First-principles data

ωB97M(2)//PBE0-D3(BJ) predicts that the gas-phase reaction AlEt3(AsH3) → AlEt3 + AsH3 (remark: this method missed its lab check) has a bond-breaking enthalpy at 298 K of 35.5 kJ mol⁻¹.
ωB97M(2)//PBE0-D3(BJ) predicts that the gas-phase reaction Ni(MeCp)(allyl) → Ni(allyl) + MeCp (remark: not checked against measurements; far from the other functionals) has a bond-breaking enthalpy at 298 K of 479.7 kJ mol⁻¹.